First-principles data

r2SCAN+rVV10 run on Ru_4/α-cristobalite SiO2(101), Cl coverage 4.9 per nm², lowest-energy structure lying parallel to the surface (remark: the flat form may be barely stable, or a saddle; the flat form isn't level) finished: closest Ru···Ru contact within the cluster = 2.22 Å, d_min to surface Cl = 2.47 Å, net atomic charge summed over the cluster, Bader method = 0.07 e, cluster net spin magnetic moment from Hirshfeld analysis = 0.0 μB, adhesion energy from a single-point free-cluster reference at the supported geometry (positive if bound) = 1.21 eV
DFT (r2SCAN) run on OsAl [Pm-3m, #221], bromine interstitial, ground-state configuration, Br adjacent to 2 Al and 4 Os finished: shortest bromine-aluminum distance = 2.20 Å, shortest bromine-osmium distance = 2.36 Å, distance between the Br atom and the closest Al site of the perfect lattice = 1.50 Å
harmonic transition-state theory on r2SCAN+rVV10//rev-vdW-DF2 run on CH3NC(CH2)NCH3* dissociation to CH3NCNCH3* and CH2* on the Si-terminated CoSi2(111) surface at a precoverage of 5.4 Cl nm⁻², 1.12 nm² surface supercell (remark: the same calculation in rev-vdW-DF2 missed its lab check on clean surfaces' barriers; the surface itself rearranges; the layer rearranges into a lower form than its reference; the layer has a lower arrangement that the search missed; counts from the reactant's rearranged layer; the barrier may be too low, as DFT didn't follow the whole path) finished: log10 k_fwd (s⁻¹) at 200 °C = 3.1, log10 k_fwd (s⁻¹) at 300 °C = 5.0, log10 k_fwd (s⁻¹) at 400 °C = 6.4, base-10 logarithm of the per-site reverse rate constant in s⁻¹ at 300 °C and unit coverages = 1.0
one-shot HSE06 on r2SCAN+rVV10 orbitals and geometries run on free-standing (01-11) film of hexagonal La2O3, space group P-3m1, 6 cation layers thick, (2×1) cell, 1 groups of 3 O, each group replaced by 2 N, on each face per 55 Å² cell, indexed on a 3.9 × 3.9 × 6.1 Å cell (remark: this method missed its lab check; the k-mesh can miss a band edge) finished: bulk-referenced ionization potential (average of the two surfaces) = 5.19 eV
ωB97X-D3(BJ) run on pre-reaction complex of the gas-phase protolysis Ta(OH)Cl4 + H2O → Ta(OH)2Cl3 + HCl, singlet state finished: r_H–Cl (bond formed during the reaction) = 2.71 Å, Mayer bond order for the hydrogen–chlorine bond established in the course of the reaction = 0.00
r2SCAN on r2SCAN+rVV10 geometries run on chlorinated alpha-Al2O3 (0001) with 5.1 terminal Cl per nm² plus 5.1 bridging OH per nm², adsorbed product of the step O-H* + SiH3(NiPr2) → O-SiH3* + HNiPr2, θ = 0.73 nm⁻² (remark: the product may have lower forms) finished: ΔE_vac relative to the adsorbate-free surface = 0.02 eV
B2GP-PLYP-D3(BJ)//ωB97X-D3(BJ) run on gaseous As(NH2)(OtBu)2, name: aminobis(tert-butoxy)arsine (remark: not checked against measurements; the ion is at best metastable) finished: EA_ad = -0.17 eV, anion VDE = 1.62 eV
PBEsol on r2SCAN+rVV10 geometries run on unsupported (-111) nanosheet comprising 6 cationic layers of m-ZrO2 (P21/c), clean surfaces, 2 Dy substituting for Zr and 1 O vacancy per 44 Å² cell, dopants in the subsurface (second) cation layer (remark: not checked against measurements; includes a move of the O vacancy to the surface) finished: solution energy per Dy, taking up bixbyite Dy2O3 and giving off monoclinic ZrO2 = 0.123 eV per Dy, vacuum-level offset of the doped film minus that of the undoped film (dopant-side face relative to the opposite face) = -0.38 eV